First-principles data

[LDA] Ni₂YGe₂ (space group No. 139): density of states within about 0.2 eV of the Fermi level = 0.671 states/eV per atom
[HSE06] In₄N₂PAs (space group No. 6), applied [010]–[001] shear of +4.5% (remark: without LO-TO splitting): highest zone-center phonon frequency = 508 cm-1
[Stillinger-Weber (force field)] ZnHg3Se4 (space group Amm2): lowest optical phonon at the zone centre (negative if imaginary) = 21.25 cm⁻¹
[MS-PBEl] WMoSi₂C₄ (space group No. 156): formation energy = 0.25 eV/atom
[r2SCAN] CoPdNi4 (space group Cmmm), +2.25% biaxial strain in the (001) plane, other dimensions held: mean distance to the nearest neighbour = 2.506 Å, shortest distance from Co to its first shell of neighbours = 2.564 Å, longest distance from Co to its first shell of neighbours = 2.616 Å
[PBEsol] Ga₂Cu₂Y (space group No. 139), using the YZn₂Ga₂ cell parameters: mean distance to the nearest neighbour = 2.589 Å, mean distance from the Cu site to its 5 nearest neighbours = 2.480 Å
[RS-DDH] AlIn₂P₂As (space group No. 119), using the Ga₂AlP₂As cell parameters: computed band gap = 1.77 eV
[HSE06] HfCu₂Rb₂S₄ (space group No. 21), uniaxial [001] strain of -1.5%: computed smallest direct gap = 3.559 eV, energy relative to the unstrained cell = 1.168 meV/atom, uniaxial stress, positive in tension = -0.997 GPa